{"formula": "amorphous SiO2 surface bearing 4.1 OH per square nanometre", "case": "etch step (*O)3Si(OH) + SF4(g) → (*O)3SiF + SF3(OH)(g) (SF4 replacing OH), site with one Si atom initially bonded to four O atoms (1.59, 1.61, 1.64, 1.65 Å), 1.45 nm² surface cell", "xc": "RPBE//r²SCAN+rVV10", "remark": "r2SCAN+rVV10 missed its lab check on barriers; one patch of a glass that a learned potential made; one site of one small amorphous model; the surface is metastable, as it has a lower form", "activation barrier (from the adsorbed state) [eV]": 1.50, "transition-state energy (relative to the separated reactants) [eV]": 1.46, "reverse barrier (from the adsorbed products) [eV]": 1.45}
{"formula": "alpha-silicon nitride", "sg": "P31c, no. 159", "case": "substitutional In impurity at the Si site, at the 6c position, 4 × N at ⟨d⟩ = 1.74 Å", "xc": "HSE06", "distance from the In atom to its nearest neighbour, N (charge +1) [Å]": 2.04, "displacement of the In atom from the lattice site (charge +1) [Å]": 1.61, "distance from the In atom to its nearest neighbour, N (charge -1) [Å]": 1.99, "displacement of the In atom from the lattice site (charge -1) [Å]": 0.12, "distance from the In atom to its nearest neighbour, N (charge -3) [Å]": 2.24, "displacement of the In atom from the lattice site (charge -3) [Å]": 2.00}
{"formula": "Be-substituted wurtzite ZnO (8.33% cation-site substitution)", "case": "single-domain (0001) epitaxial film, +1% biaxial strain, alloy modeled by one Zn44Be4O48 SQS", "xc": "r²SCAN+rVV10", "remark": "not checked against measurements", "elastic constant C11 [GPa]": 217, "elastic constant C12 [GPa]": 127, "elastic constant C13 [GPa]": 114, "elastic constant C33 [GPa]": 215, "elastic constant C44 [GPa]": 43}
{"formula": "F-covered monoclinic HfO2(-111), 18.3 F atoms/nm²", "case": "ligand transfer F* + BCl3 → Cl* + BFCl2, which hands Cl to a top Hf atom (originally bonded to 5 F and 3 O; already with 1 Cl in place of as many F), A = 1.31 nm² per surface cell", "xc": "r²SCAN+rVV10", "remark": "the starting surface has a lower form; the surface is metastable, as it has a lower form", "zero-point correction to the activation barrier (from the adsorbed state) [eV]": 0.00, "zero-point correction to the transition-state energy (relative to the separated reactants) [eV]": 0.01, "zero-point correction to the adsorption energy before reaction [eV]": 0.02}
{"formula": "reaction Ir(C2H4)2Cp(g) + 2 Al(CH3)3(g) → IrAl(s) + AlCp(g) + 7/2 C2H4(g) + 3 CH4(g)", "xc": "ωB97M(2) with measured sublimation enthalpies and rev-vdW-DF2's formation energy of the solid", "remark": "the same calculation in ωB97M-V missed its lab check", "reaction enthalpy at 298 K [eV]": -0.55}
{"formula": "TaSi2 (tantalum disilicide)", "sg": "P6222, no. 180", "case": "migration of the F interstitial, near-isotropic diffusion, value for the slowest direction", "xc": "r²SCAN+rVV10 + harmonic transition-state theory on rescaled r²SCAN geometries and vibrations", "remark": "not checked against measurements; most of the impurity would be trapped at vacancies, so a measured diffusivity would be lower", "log10 of the diffusivity in m²/s (100 °C)": -14.6, "log10 of the diffusivity in m²/s (400 °C)": -11.0, "log10 of the diffusivity in m²/s (800 °C)": -9.4, "activation energy of diffusion (Arrhenius slope at 400 °C) [eV]": 0.59, "log10 of the diffusion prefactor D0 in m²/s (400 °C)": -6.5}
{"formula": "c-silicon", "case": "complex of H in an interstitial position and C in an interstitial position, charge 0, spin 1/2, about C1 symmetry, nucleus: Si with 1 C at 1.91 Å and 3 Si at 2.32 to 2.44 Å, 2.77 Å from the atom with the most spin", "xc": "HSE06", "remark": "the isotropic part lacks core polarization", "principal ²⁹Si hyperfine value (smallest in size) [MHz]": -39.7, "principal ²⁹Si hyperfine value (middle in size) [MHz]": -40.8, "principal ²⁹Si hyperfine value (largest in size) [MHz]": -43.2}
{"formula": "the gas-phase dissociative electron attachment e⁻ + Ir(CO)(NH3) → Ir(NH3)⁻ (as loosely held pieces) + CO", "xc": "r²SCAN-D4//ωB97X-D3(BJ)", "remark": "not checked against measurements", "thermochemical threshold energy at 0 K [eV]": 3.01}